rev-vdW-DF2//r2SCAN+rVV10 predicts that the reaction O-H* + (O)2MoCl3* → (O)3MoCl2* + HCl (later ligand exchange; following O-H* + MoCl5 → O-MoCl4* + HCl and then O-H* + O-MoCl4* → (O)2MoCl3* + HCl; the grafted Mo is bonded to two O and one OH of the surface) on hydroxylated α-Al2O3(0001), with 15.3 bridging OH per nm² (1.37 nm² cell) (remark: not checked against measurements; the initial surface has a lower form) has a reaction energy with products at infinite separation of 0.76 eV and a pre-desorption reaction energy (to adsorbed products) of 0.32 eV.
PBEsol + Boltzmann transport with a constant mean free path predicts that Cu2ScAl in Fm-3m (r2SCAN structure) (remark: the same calculation in r2SCAN missed its lab check) has an apparent carrier concentration from the magnitude of the mean Hall coefficient at 295 K of 2.35 ×10²² cm⁻³ and a Hall mobility per nanometre of carrier mean free path (T = 295 K) of 2.18 cm2/V·s.
LDA gives Gd-substituted wurtzite Al0.75Sc0.25N (2.08% cation-site substitution) (0 GPa, Al35Sc12GdN48 quasirandom supercell, single configuration) (remark: the same calculation in r2SCAN+rVV10 missed its lab check) a k_t^2 of 18.7 %.
r2SCAN + T-matrix and Boltzmann transport predicts that Sn on Ga's site in zinc-blende GaSb in F-43m (charge +1, no free-carrier scattering, 1e20 defects/cm³) (remark: this method missed its lab check on dopants that give free carriers; the defect's scattering is probably a little low) has an average inverse relaxation time for phonon-defect scattering at 0.5 THz of 0.015 ns⁻¹, an average inverse relaxation time for phonon-defect scattering at 1 THz of 0.47 ns⁻¹, an average inverse relaxation time for phonon-defect scattering at 1.5 THz of 12 ns⁻¹, an average inverse relaxation time for phonon-defect scattering at 2 THz of 15 ns⁻¹ and an average inverse relaxation time for phonon-defect scattering at 3 THz of 1.5 ns⁻¹.
r2SCAN ΔSCF gives an O atom (of a hydroxyl; neighbours In at 2.12 Å (which has 5 O), In at 2.40 Å (5 O); H at 0.979 Å; 0.98 Å from the defect) at interstitial H (charge +1; as a hydroxyl; nearest metals In at 2.6 Å, In at 2.6 Å, In at 3.0 Å, Ga at 3.0 Å and Zn at 3.3 Å) in amorphous InGaZnO4 of low density (4.75 g/cm³) (remark: a learned potential made the glass; without the cell's charged background, about 0.2 eV higher per unit of positive charge) an O 1s core-level shift (CLS) from the mean O binding energy in the pristine film of 1.38 eV.
ωB97M-V/C-PCM//B3LYP-D4 gives the tin silicate model compound Si(OH)3-OSn(OH)3 undergoing Si–O cleavage by HF2⁻ in aqueous medium (explicit solvation by 3 further H2O, 1 mol dm⁻³ etchant, by an associative mechanism) (remark: this method missed its lab check; the change with temperature is unreliable; the metal has fewer neighbors than in many solids, so may react far more easily than its film; the metal may hold too few waters; forms with a further bridge, which can be much lower, were left out) a per-bond log10 TST rate (rate in s⁻¹) for 1 M etchant at T = 80 °C of 5.8.
CCSD(T)//PBE0-D3(BJ) predicts that the gas-phase reaction ZnCp2 + H2O → ZnCp(OH) + CpH (remark: not checked against measurements) has a heat of reaction at 298 K (ΔH, negative if exothermic) of 15.9 kJ mol⁻¹.
r2SCAN + Landauer transport predicts that the body-centred cubic Mo(110) / O / body-centred cubic Mo(110) stack with O at 28.5 × 10¹⁴ cm⁻² (stack given from the bottom upwards, close-packed rows aligned) (remark: this method missed its lab check on sharp joins of pure metals; an idealized interface; a lower structure may exist) has a spin-up channel area-specific resistance of 26.9 fΩ m² and a spin-resolved specific resistance (spin down) of 26.9 fΩ m².
GGA-PBEsol gives a single Mo atom adsorbed on a pseudomorphic Ru bilayer on Ir(111) (remark: the same calculation in r2SCAN+rVV10 missed its lab check on metal adatoms; the added element's arrangement is assumed) an adsorption energy referenced to the isolated gas-phase atom (negative if bound) of -6.136 eV.
r2SCAN with HSE06 band edges gives B_Ga in ordered Ga0.125Al0.875N in No. 8 (atomically ordered alloy) (remark: a charge may not be stable) a most positive stable charge of 1 e and a lowest stable charge state of 0.00 e.
r2SCAN+rVV10 predicts that a free-standing HfO2 slab (parent phase: polar orthorhombic Pca21, orientation: (011), cation layers: 8) (polar axis c, with 1 × (O²⁻ added on the positive face and O²⁻ taken off on the negative face) per 37 Å² cell) (remark: not checked against measurements; it may have no barrier to the lower form; only metastable) has an interlayer relaxation between cation layers 1 and 2 relative to the bulk (numbered from the positive polar surface) of 4.7 %, an interlayer relaxation between cation layers 2 and 3 relative to the bulk (numbered from the positive polar surface) of -5.1 %, an interlayer relaxation between cation layers 3 and 4 relative to the bulk (numbered from the positive polar surface) of -4.7 %, an interlayer relaxation between cation layers 4 and 5 relative to the bulk (numbered from the positive polar surface) of -4.1 %, an interlayer relaxation between cation layers 5 and 6 relative to the bulk (numbered from the positive polar surface) of 1.0 % and an interlayer relaxation between cation layers 6 and 7 relative to the bulk (numbered from the positive polar surface) of 0.7 %.
transition-state theory on r2SCAN+rVV10 gives the reaction O-H* + HfCl4 → O-HfCl3* + HCl at a full inhibitor layer of butanethiol (bound by BuSH + OH* → C4H9S* + H2O; 3.0 per nm²) on hydroxylated monoclinic ZrO2(-111), with 4.5 bridging OH per nm² (1.33 nm² cell, gas at 10 Pa) (remark: not checked against measurements; from a constrained structure, not a true saddle; the products lie above the transition state; with estimated vibrations) a log10 of net reaction events per site per second at 150 °C, disregarding competing reactions of -1.0, a log10 of net reaction events per site per second at 250 °C, disregarding competing reactions of 1.8 and a log10 of net reaction events per site per second at 350 °C, disregarding competing reactions of 3.5.